{"formula": "fluorite-type SrF2", "xc": "HSE", "electronic permittivity": 2.10, "refractive index": 1.45, "birefringence": 0.000, "reflectance below the gap": 0.034, "electronic polarisability [Å³ per formula unit]": 3.11, "experiment": "electronic permittivity 2.08 (fluorite), refractive index 1.442 (at 589 nm, 298 K)"}
{"formula": "AsOF", "sg": "Cc", "xc": "r2SCAN and r2SCAN+rVV10", "electronic permittivity": 2.97, "ionic permittivity": 2.33, "refractive index": 1.72, "birefringence": 0.183, "reflectance below the gap": 0.070, "electronic polarisability [Å³ per formula unit]": 4.49}
{"formula": "monoclinic Sr2PdHfO6", "sg": "P21/c, monoclinic", "xc": "r²SCAN", "electronic permittivity": 6.05, "ionic permittivity": 14.9, "refractive index": 2.46, "birefringence": 0.003, "reflectance below the gap": 0.178, "electronic polarisability [Å³ per formula unit]": 19.2}
{"formula": "monoclinic LuTa3O9", "sg": "P21/m, monoclinic", "xc": "r²SCAN", "remark": "has imaginary modes", "electronic permittivity": 4.91, "refractive index": 2.22, "birefringence": 0.096, "reflectance below the gap": 0.143, "electronic polarisability [Å³ per formula unit]": 21.3, "highest polar longitudinal frequency [cm-1]": 945}
{"formula": "hexagonal NH4In(HPO3)2", "sg": "P63mc, hexagonal", "xc": "r2SCAN and r2SCAN+rVV10", "remark": "has imaginary modes", "electronic permittivity": 2.57, "refractive index": 1.60, "birefringence": 0.068, "reflectance below the gap": 0.054, "electronic polarisability [Å³ per formula unit]": 13.8, "highest polar longitudinal frequency [cm-1]": 3470}
{"formula": "monoclinic GeBr2F10", "sg": "P21/c, monoclinic", "xc": "r2SCAN and r2SCAN+rVV10", "electronic permittivity": 2.45, "ionic permittivity": 3.11, "refractive index": 1.56, "birefringence": 0.159, "reflectance below the gap": 0.048, "electronic polarisability [Å³ per formula unit]": 14.4}
{"formula": "Bi14O20(SO4)", "sg": "Cm", "xc": "HSE", "electronic permittivity": 4.77, "refractive index": 2.18, "birefringence": 0.027, "reflectance below the gap": 0.138, "electronic polarisability [Å³ per formula unit]": 87.1}
{"formula": "orthorhombic Nd2NiO4", "sg": "Cmce, orthorhombic", "xc": "r2SCAN+U and HSE06", "electronic permittivity": 4.55, "ionic permittivity": 30.6, "refractive index": 2.13, "birefringence": 0.101, "reflectance below the gap": 0.131, "electronic polarisability [Å³ per formula unit]": 11.9}